{"compound": "SiC", "space_group": "F-43m, cubic", "system": "Te substituting for Si at the (111) coherent twin boundary, rotational twin, charge state 0", "method": "r²SCAN", "remark": "the charge may not stay on the guest", "Bader charge of Te at the site nearest the fault plane [e]": 1.23, "distance between tellurium and its closest atom, for Te on the site nearest the fault plane [Å]": 2.091, "net atomic charge of Te from Bader analysis, far from the fault [e]": 1.54, "nearest-neighbor distance of Te far from the fault [Å]": 2.056, "relaxation volume far from the fault [Å³]": 8.2}
{"compound": "ZnO", "space_group": "P63mc", "system": "Te on O's site at the I1 stacking fault on (0001), charge 0", "method": "r²SCAN", "Bader charge of Te at the site nearest the fault plane [e]": -0.65, "distance between tellurium and its closest atom, for Te on the site nearest the fault plane [Å]": 2.471, "net atomic charge of Te from Bader analysis, far from the fault [e]": -0.66, "nearest-neighbor distance of Te far from the fault [Å]": 2.472, "relaxation volume far from the fault [Å³]": 21.0}
{"compound": "Ru", "space_group": "P63/mmc, hexagonal", "system": "Te substituting for Ru at the (10-12) coherent twin boundary", "method": "r²SCAN", "Te Bader charge, tighter site in the fault plane [e]": 0.21, "distance from Te to its nearest atom, on the tighter site in the fault plane [Å]": 2.58, "net atomic charge of Te from Bader analysis, far from the fault [e]": 0.16, "nearest-neighbor distance of Te far from the fault [Å]": 2.702, "relaxation volume far from the fault [Å³]": 6.1}
{"compound": "Rh", "space_group": "Fm-3m, cubic", "system": "Te_Rh at the unstable stacking fault along the 1/6[11-2] slip path on (111)", "method": "r²SCAN", "Bader charge of Te at the site nearest the fault plane [e]": 0.43, "distance between tellurium and its closest atom, for Te on the site nearest the fault plane [Å]": 2.668, "net atomic charge of Te from Bader analysis, far from the fault [e]": 0.44, "nearest-neighbor distance of Te far from the fault [Å]": 2.723, "relaxation volume far from the fault [Å³]": 6.0}
{"compound": "indium arsenide InAs", "space_group": "F-43m, cubic", "system": "Te_As at the (110) APB, after a lateral shift from the ideal structure, charge state +1", "method": "r²SCAN", "Bader charge of Te at the site nearest the fault plane [e]": -0.41, "distance between tellurium and its closest atom, for Te on the site nearest the fault plane [Å]": 2.634, "net atomic charge of Te from Bader analysis, far from the fault [e]": -0.67, "nearest-neighbor distance of Te far from the fault [Å]": 2.889}
{"compound": "aluminum antimonide AlSb", "space_group": "F-43m, cubic", "system": "Te_Sb at the (111) intrinsic stacking fault, charge state +1", "method": "r2SCAN (VASP)", "Bader charge of Te at the site nearest the fault plane [e]": -1.4, "closest tellurium–aluminum contact at the position nearest the plane of the fault [Å]": 2.772, "Te off-site displacement (site nearest the fault plane) [Å]": 0.00, "net atomic charge of Te from Bader analysis, far from the fault [e]": -1.4, "d_min(Te–Al) far from the fault [Å]": 2.770, "off-center displacement of Te far from the fault [Å]": 0.00}
{"compound": "Si", "space_group": "Fd-3m, cubic", "system": "(111) cleavage through a layer of substitutional Te on Si sites, 1.95 Te atoms/nm² (1 per 4 primitive in-plane cells), charge-neutral supercell, cleavage plane between atomic layers 2.36 Å apart, Te in the crystal prior to cleavage", "method": "r²SCAN", "partial charge on tellurium from Bader analysis [e]": -0.52, "closest Te-Si contact [Å]": 2.615, "out-of-plane expansion at the sheet [Å]": 0.11}
{"compound": "Ge", "space_group": "Fd-3m, cubic", "system": "Te substituting for Ge at the (111) coherent twin boundary, charge state 0", "method": "r²SCAN", "remark": "the charge may not stay on the guest", "Bader charge of Te at the site nearest the fault plane [e]": -0.20, "distance between tellurium and its closest atom, for Te on the site nearest the fault plane [Å]": 2.748, "net atomic charge of Te from Bader analysis, far from the fault [e]": -0.20, "nearest-neighbor distance of Te far from the fault [Å]": 2.746, "relaxation volume far from the fault [Å³]": 21.6}